Calculated properties

| formula | space group | case | theory | remark | surface formation energy [J m⁻²] |
|---|---|---|---|---|---|
| Ti2NbZn3 | P4/mmm | (110) surface, 6.0 Å film | HISS+SOC | doubtful: it includes the strain energy of another functional's geometry | 2.13 |